Ru2FeScC (space group #123) by r2SCAN => interband ε2 at 3 eV 23, interband ε2 at 5 eV 9.3
Pb (elemental lead) (space group #229) by r2SCAN => lightness (L*) 86, a* value 6, CIE b* -3, metric chroma C*ab 7
AlGa2PdSc3Ge2 (space group #38) by r2SCAN => enthalpy of formation -0.80 eV atom⁻¹
Co21Mn2B6 (space group #225) by r2SCAN => Bader volume averaged over Mn sites 10.6 Å^3, Bader volume averaged over Co sites 10.3 Å^3, Bader volume averaged over B sites 7.4 Å^3